Simulation summary

PtSi2O6 [P-1]
functional: r2SCAN meta-GGA
ΔH_f: -2.12 eV per atom